DFT results

LDA run on K4HfCO6 (Imm2) (remark: doubtful: it includes the strain energy of another functional's geometry) finished: E_form = -2.3 eV per atom
r2SCAN+rVV10 run on SnMoSe4 (P-3m1) (remark: doubtful: it includes the strain energy of another functional's geometry) finished: E_form = -0.3 eV per atom